an isolated pair of neutral P and Sc atoms, lowest electronic state found, classical scattering by the repulsive part of the potential, by centre-of-mass energy
functional: scalar-relativistic ωB97M-V
remark: not checked against measurements
diffusion cross section at 100 eV: 3.26 Å²
diffusion cross section at 300 eV: 1.91 Å²
diffusion cross section at 1000 eV: 0.840 Å²
diffusion cross section at 3000 eV: 0.369 Å²

β-zirconium monosilicide (No. 63), orientation-averaged, single crystal, diffuse surface scattering (p = 0)
functional: r²SCAN + a Boltzmann size-effect model
remark: not checked against measurements; its bulk resistivity comes from a calculation that missed its lab check
resistivity of a 5 nm wide square wire at 295 K: 60.6 uOhm cm
resistivity of a 10 nm wide square wire at 295 K: 36.9 uOhm cm
resistivity of a 20 nm wide square wire at 295 K: 24.8 uOhm cm
resistivity of a 50 nm wide square wire at 295 K: 17.5 uOhm cm

wurtzite AlN co-doped with Be (12.5% of cation sites) and Si (12.5% of cation sites), 0 GPa, Al$_{36}$Be$_6$Si$_6$N$_{48}$ quasirandom supercell, single configuration
functional: r²SCAN+rVV10
longitudinal bulk acoustic wave velocity along the c axis, open circuit: 11.01 km/s

gas-phase dissociative electron attachment e⁻ + TaCl4(StBu) → TaCl3(StBu)⁻ + Cl
functional: r²SCAN-D4//ωB97X-D3(BJ)
remark: not checked against measurements
thermodynamic threshold energy at 0 K: 2.17 eV

bixbyite indium(III) oxide, interstitial silver ($\mathrm{Ag_{i}}$) diffusion, path: the lowest for long-range travel, charge +1
functional: HSE06 hybrid DFT
remark: not checked against measurements
lowest eigenvalue of the saddle-point elastic dipole tensor relative to the orientation-averaged ground state (positive for lattice expansion): 0.1 eV
second-largest eigenvalue of the migration dipole tensor P$_{sad}$ − ⟨P$_{gs}$⟩, ground state averaged over its orientations, positive sign for dilation: 6.0 eV
largest principal value of the saddle-point elastic dipole tensor relative to the orientationally averaged ground-state dipole tensor (positive for lattice expansion): 6.8 eV

RuTi intermetallic (No. 221), tungsten incorporated on the titanium sublattice
functional: optB86b-vdW on r²SCAN geometries
remark: not checked against measurements
defect formation energy of dissolved W, chemical potentials fixed by bulk W and bulk Ti: 1.80 eV

reaction AlH(Me-amd)* → AlH* + Me-amd* on Al-terminated RuAl(100), Me-amd: N,N'-dimethylacetamidinate
functional: rev-vdW-DF2
Al-N bond length in the transition state (breaking bond): 3.14 Å
imaginary frequency of the transition state (magnitude, rigid slab): 36 cm⁻¹
net Bader charge of the adsorbate at the transition state: -1.51 e
ZPE difference between transition state and initial state: -0.02 eV

glassy InGaZnO$_4$, Zn atom (bonded to 4 O; 2.97 Å from the defect) at an O vacancy holding two H (charge +2; as one H on metal and a hydroxyl; the missing O was bonded to 1 In, 1 Ga and 1 Zn; nearest metals Ga at 1.8 Å, In at 2.4 Å, Zn at 2.5 Å, Zn at 3.0 Å and Ga at 3.6 Å)
functional: LAK on r²SCAN geometries
remark: such values missed their lab check; a learned potential made the glass
C_Q (e²qQ/h) of ⁶⁷Zn: 21.3 MHz

amorphous multicomponent oxide with In, Ga and Zn cations in a mole ratio of 2:1:1, Zn atom (bonded to 4 O; 3.92 Å from the defect) at interstitial H (charge -1; as a hydroxyl; nearest metals Ga at 2.3 Å, Zn at 2.5 Å, In at 2.7 Å, In at 2.8 Å and Zn at 2.8 Å)
functional: r2SCAN meta-GGA
remark: such values missed their lab check; a learned potential made the glass; it may ionize in a larger cell; metals trap two of the electrons, and in HSE06 such forms are almost never as stable as charge +1; includes a lasting rearrangement of the glass
C_Q (e²qQ/h) of ⁶⁷Zn: -12.3 MHz
EFG tensor asymmetry: 0.88

HfO$_2$ (Pca2₁) doped with Si at 6.25% of the cation sublattice, (001) thin film, in-plane biaxial strain 0%, one Hf$_{30}$Si$_2$O$_{64}$ quasirandom supercell, homogeneous ferroelectric switching with the path passing through the tetragonal polymorph
functional: r²SCAN+rVV10
remark: not checked against measurements; the tetragonal structure is distorted
ferroelectric switching barrier: 32.8 meV per formula unit
relative energy of the reversed state (initial state = 0, dopants not redistributed): 16.3 meV per formula unit
P$_s$ = ΔP/2 along the c axis: 41.6 μC/cm²

gas-phase dissociative ionization e⁻ + Sn(OH)(dmamp) → Sn(OH) + dmamp⁺ (rearranged) + 2 e⁻, dmamp: 1-dimethylamino-2-methyl-2-propoxo
functional: B2GP-PLYP-D3(BJ)//ωB97X-D3(BJ)
remark: not checked against measurements
thermodynamic threshold energy at 0 K: 8.94 eV

clean W(110), reaction Zr(NMe2)4 → C8H23N4Zr* + H* (by C-H scission; Zr(NMe2)4 = tetrakis(dimethylamido)zirconium) at a full inhibitor layer of acetylacetone (enol) (bound by Hacac → C5H7O2* + ½ H2; 2.7 per nm²), 1.48 nm² supercell
functional: r²SCAN+rVV10
remark: not checked against measurements; an unconfirmed saddle
ΔE‡ relative to the separated reactants: 1.25 eV
activation barrier relative to the adsorbed state: 2.03 eV
ΔE$_{TS}$ = E$_{TS}$(with inhibitor) − E$_{TS}$(without inhibitor), best site on each surface: 5.03 eV

anatase TiO$_2$ supercell of 8 formula units with 2 Al substituting for Ti and 2 F for O, lowest-energy configuration found, zero stress
functional: r²SCAN+rVV10
remark: this method missed its lab check; these methods wrongly put other TiO2 phases below rutile
E$_{rel}$ (rutile reference): 54.3 meV per formula unit

aqueous Ge-Si scission with OH⁻ as the etching species (Ge(SiH$_3$)F$_2$-SiH$_3$ cluster for SiGe), 3 additional explicit water molecules, 1 M etchant, associative mechanism
functional: LC-ωPBE-D3(BJ)/SMD//B3LYP-D4
remark: this method missed its lab check; the change with temperature is unreliable; ωB97M-V's barriers for Ge and SiGe are far above those from measured etch rates
log₁₀(k$_{TST}$/s⁻¹) per bond (80 °C, [etchant] = 1 M): -5.5

an isolated pair of neutral Ca and Mo atoms, lowest electronic state found, spin-unrestricted
functional: scalar-relativistic ωB97M-V
remark: unlike r2SCAN's
N$_α$ − N$_β$ at R = 1.3 Å: 2
N$_α$ − N$_β$ at R = 1.4 Å: 2
N$_α$ − N$_β$ at R = 1.5 Å: 2
N$_α$ − N$_β$ at R = 1.6 Å: 2
N$_α$ − N$_β$ at R = 1.8 Å: 2
N$_α$ − N$_β$ at R = 2.4 Å: 6

zinc-blende AlAs (F-43m), interstitial Mo
functional: DD-RSH-CAM
remark: a lower state may be missing; this method missed its lab check on levels
ZPL (h⁺ capture at q = 0): 1.13 eV
Franck–Condon shift for hole capture at charge 0: 0.19 eV
mean phonon energy of the q → q + 1 hole-capture transition with q = 0: 41 meV
lower bound on the Huang–Rhys factor S for hole capture in charge state 0: 4.8
classical barrier for nonradiative hole capture in charge state 0: 1.13 eV
E$_{em}$ (radiative h⁺ capture, initial charge 0): 0.94 eV